DFT results

| Formula | Symmetry | Method | Formation energy from the elements [eV/atom] |
|---|---|---|---|
| orthorhombic Li6SiTi | Pmmn | r2SCAN | -0.2 |
| SrSnGe | P-3m1 | r²SCAN+rVV10 | -0.6 |
| trigonal ordered CrSn0.5Ge0.5 | P-3m1 | r2SCAN | 0.0 |
| orthorhombic Bi2O6Pt | Pca21 | r²SCAN+rVV10 | -0.9 |
| Ni9N | P4/mmm | r2SCAN | 0.1 |
| SrBiCdFeO6 | P21 | r²SCAN+U | -1.7 |
| orthorhombic S2SrZn | Pmn21 | r2SCAN | -1.7 |
| tetragonal BeSe2Zn | P41212 | r²SCAN+rVV10 | -0.8 |
| orthorhombic Al3Er2N5 | Pca21 | r2SCAN | -1.7 |
| cubic Mo2O5Zr | Pm-3n | r2SCAN | -2.4 |
| tetragonal tellurium monoxide | P42/mnm | r²SCAN+rVV10 | -0.7 |
| cubic NO3Ti4 | Pm-3m | r2SCAN | -2.4 |
| tetragonal B2Mg3N4 | I-4 | r2SCAN | -1.1 |
| tetragonal Cu5InSe4 | P-4 | r²SCAN+rVV10 | -0.2 |
| hexagonal Fe3Ni2Si3 | P63/mcm | r2SCAN | -0.3 |
| triclinic FMoS4V | P-1 | r²SCAN+rVV10 | -1.2 |
| monoclinic InO3Ti | P21/c | r²SCAN+U | -2.6 |
| cubic Fr2Te | Fm-3m | r²SCAN+rVV10 | -1.2 |
| CaAlO2 | I41/a | r2SCAN | -2.8 |
| monoclinic As4Ba3CuLa | P21/m | r2SCAN | -1.2 |
| cubic Mg2PtRh | Fm-3m | r2SCAN | -0.7 |
| Ca3Co3Fe2O12 | I41/acd | r²SCAN+U | -1.9 |
| trigonal AlInO | P3 | r2SCAN | -1.7 |
| RbSrBr3 | Pnma | r2SCAN | -2.3 |
| monoclinic Ga2O3Ta | P21/c | r2SCAN | -2.0 |
| monoclinic La2MgPtSe5 | Cc | r²SCAN+rVV10 | -1.7 |
| triclinic ordered ZnSnAs1.5P0.5 | P1 | r²SCAN+rVV10 | -0.3 |
| trigonal Ge4Sr | P-3m1 | r²SCAN+rVV10 | -0.3 |
| triclinic Fe2(S2)(SO4)2·22H2O | P-1 | r²SCAN+rVV10 | -1.1 |
| rhombohedral N2TaZn | R-3m | r2SCAN | -0.6 |
| cubic BiCs3Te3 | P213 | r²SCAN+rVV10 | -1.0 |
| orthorhombic Au2O4Sr3 | Pnnm | r2SCAN | -2.0 |